1. VSn2PtS7Te in Cm: HSE net magnetic moment 0.15 μB/atom